Simulation summary

* HfTaNiP in P2<sub>1</sub>/m: DFT (r2SCAN) interband imaginary permittivity ε″ at 0.5 eV 40, interband imaginary permittivity ε″ at 0.75 eV 32, interband imaginary permittivity ε″ at 1 eV 27, interband imaginary permittivity ε″ at 1.25 eV 21, interband imaginary permittivity ε″ at 1.5 eV 18, interband imaginary permittivity ε″ at 2 eV 17
* HfSn2 in Cmcm: DFT (r2SCAN) interband ε<sub>2</sub> averaged over 800–2500 nm 37
* La<sub>5</sub>CTe<sub>4</sub> in I4: r2SCAN+rVV10 formation enthalpy -1.49 eV atom⁻¹
* Ag<sub>3</sub>Bi<sub>3</sub>AlS<sub>8</sub> in R-3m: DFT (r2SCAN) plasma energy 2.51 eV, rms Fermi velocity ⟨v_F²⟩^(1/2) 4.21 ×10⁵ m/s, ρ<sub>0λ</sub> product 35.1 ×10⁻¹⁶ Ω m², ħω_p,min 2.22 eV, max. plasma freq. 2.64 eV, resistivity–mean free path product along the best axis 33.1 ×10⁻¹⁶ Ω m²